Calculations on the point defect v_Al in corundum (alumina) (charge -1, spin 1, about C1 symmetry, nucleus: Al with 6 O at 1.83 to 1.99 Å, 1.93 Å from the atom with the most spin) with DD-PBE0 on HSE06 geometries yield an e²qQ/h of ²⁷Al of 3.08 MHz and a Voronoi spin population of the atom of -0.007 electrons.